Simulation summary

* ZrPtS4 (P2/m), -1% uniaxial strain along [001]: rVV10 volume 21 Å³ per atom
* Ba2Sr2Se3Te (Pmmm), +1% biaxial strain in the (001) plane: SevenNet-0 (machine-learned potential) volume 36 Å³ per atom
* TaIrCo4 (F-43m): LDA (remark: doubtful) volume 11 Å³ per atom
* RuAl2 (I4/mmm), (100) plane strained biaxially by +1.5%: SG4 volume 14 Å³ per atom